DFT-PBEsol predicts that randomly placed Al vacancies in CuAl2 [I4/mcm] (11.9 per 100 lattice sites, or 18% of the Al sites) (remark: the lattice partly rebuilt itself on relaxing; a cell changed shape, which a film might not allow) has a smallest nearest-neighbour separation between copper atoms of 2.35 angstrom, a minimum interatomic distance r$_{min}$ for Cu-Al pairs of 2.35 angstrom and a smallest nearest-neighbour separation between aluminum atoms of 2.54 angstrom.